Simulation summary

Crystal	Case	Functional	Remark	Result
2L ZrSe₂ (antiparallel, AbC CbA)	at -2% biaxial strain, sites lettered from the bottom, anions in capitals	optB86b-vdW	not checked against measurements; rough, as the gap is nearly or fully closed; sensitive to the choice of valence shells	energy relative to AbC AcB stacking 68.96 meV per unit cell; interlayer spacing between the facing atomic planes 3.546 Å
antiparallel bilayer of PtSe2 on SnS2 midway between AbC AcB and AbC BaC stacking	sites lettered from the bottom, anions in capitals, strained to a common lattice	r2SCAN+rVV10	not checked against measurements	energy relative to AbC AcB stacking 21.56 meV per unit cell; interlayer spacing between the facing atomic planes 3.209 Å; electrostatic potential step (vacuum above minus below) -41.1 mV
an antiparallel bilayer of HfS2 on ZrS2 in AbC BaC stacking	sites lettered from the bottom, anions in capitals, strained to a common lattice	DFT-LDA	not checked against measurements	energy relative to AbC AcB stacking 3.87 meV per unit cell; interlayer spacing between the facing atomic planes 2.880 Å; electrostatic potential step (vacuum above minus below) -43.7 mV; interlayer shear mode of rigid layers 14.1 cm-1; interlayer breathing mode of rigid layers 37.2 cm-1
an antiparallel bilayer of SnS2 on ZrS2 with its upper layer shifted 5/12 of the cell's long diagonal from AbC CbA stacking	sites lettered from the bottom, anions in capitals, strained to a common lattice, AbC AcB is at 1/3	r2SCAN+rVV10	not checked against measurements	energy relative to AbC AcB stacking 10.00 meV per unit cell; interlayer spacing between the facing atomic planes 3.094 Å; electrostatic potential step (vacuum above minus below) 35.2 mV
antiparallel bilayer SnS₂ halfway between the AbC AcB and AbC BaC stackings	sites lettered from the bottom, anions in capitals	HSE06-D3(BJ) on r2SCAN+rVV10 geometries	not checked against measurements; sensitive to the layer spacing, which this method didn't relax	energy relative to AbC AcB stacking 24.77 meV per unit cell
antiparallel bilayer of SnSe2 on ZrSe2 midway between AbC AcB and AbC BaC stacking	sites lettered from the bottom, anions in capitals, strained to a common lattice	HSE06-D3(BJ) on r2SCAN+rVV10 geometries	not checked against measurements; sensitive to the layer spacing, which this method didn't relax	energy relative to AbC AcB stacking 33.81 meV per unit cell
antiparallel bilayer HfSe₂ halfway between the AbC AcB and AbC BaC stackings	at -4% biaxial strain, sites lettered from the bottom, anions in capitals	DFT-LDA	not checked against measurements; rough, as the gap is nearly or fully closed	energy relative to AbC AcB stacking 11.74 meV per unit cell; interlayer spacing between the facing atomic planes 3.023 Å
antiparallel bilayer of PtSe2 on HfS2 in AbC CbA stacking	sites lettered from the bottom, anions in capitals, strained to a common lattice	HSE06-D3(BJ) on r2SCAN+rVV10 geometries	not checked against measurements; sensitive to the layer spacing, which this method didn't relax	energy relative to AbC AcB stacking 125.86 meV per unit cell